PBEsol on rescaled r2SCAN geometries predicts that a free-standing 1.24 nm thick (110) film of CoSi (space group P213) (24 atomic layers, both faces Si-terminated and cut 0.58 Å above the next Co/Si layer, 300 K, current along [001]) (remark: not checked against measurements; functionals differ widely on its moments) has a ballistic Landauer conductance per width of 4.68 G₀/nm, a G_ballistic/A of 0.292 ×10¹⁵ S/m², a ratio of ballistic conductance per cross-sectional area to that of the bulk of 3.86, a fraction of bulk conductivity at the same constant scattering time of 3.14 and a percentage of ballistic conductance carried by majority-spin electrons of 59 %. PBEsol at r2SCAN's lattice predicts that a pair made of Ge incorporated on the Ga sublattice and a H interstitial defect in GaN (charge 0, Cs symmetry, local vibrational mode: the highest of 3, mainly a stretch of Ge-H) has a harm. freq. of 1647 1/cm.